Computed values

[HSE06 (on a learned potential's structures, which DFT didn't relax again where its forces were small, with any size correction from that potential's own relaxations, and in HSE06's lattice)] titanite-type TaAlCaO5, ion: H, by: interstitial, directions: 1: Em (H_i, lowest-barrier path, HSE06) = 0.65 eV
[HSE06 (on a learned potential's structures, which DFT didn't relax again where its forces were small, with any size correction from that potential's own relaxations, and in HSE06's lattice)] BaLaMgFeO5 (space group P4mm), ion: H, by: interstitial, directions: 1: Em (H_i, lowest-barrier path, HSE06) = 0.21 eV
[a search for hops corrected in HSE06 (with a learned potential, which alone relaxed some or all structures)] Mg2ZnO3 (space group P-3m1), ion: H, by: interstitial, directions: 1: Em (H_i, lowest-barrier path, HSE06) = 0.64 eV
[HSE06 (on a learned potential's structures, which DFT didn't relax again where its forces were small, with any size correction from that potential's own relaxations, and in HSE06's lattice)] zircon VScO4, ion: H, by: interstitial, directions: 1: Em (H_i, lowest-barrier path, HSE06) = 0.34 eV
[a search for hops corrected in HSE06 (with a learned potential, which alone relaxed some or all structures)] zircon-type LuVO4 (space group I41/amd), ion: H, by: interstitial, directions: 1: Em (H_i, lowest-barrier path, HSE06) = 0.37 eV
[a search for hops corrected in HSE06 (with a learned potential, which alone relaxed some or all structures)] monoclinic aluminum vanadium oxide Al3VO6 (space group C2, No. 5), ion: H, by: interstitial, directions: 1: Em (H_i, lowest-barrier path, HSE06) = 0.21 eV
[HSE06 (on a learned potential's structures, which DFT didn't relax again where its forces were small, with any size correction from that potential's own relaxations, and in HSE06's lattice)] normal spinel TiMg2O4, ion: H, by: interstitial, directions: 1: Em (H_i, lowest-barrier path, HSE06) = 0.19 eV
[HSE06 (on a learned potential's structures, which DFT didn't relax again where its forces were small, with any size correction from that potential's own relaxations, and in HSE06's lattice)] trigonal gallium vanadium oxide Ga2V4O9 (space group P-3c1, No. 165): Em (H_i, lowest-barrier path, HSE06) = 0.71 eV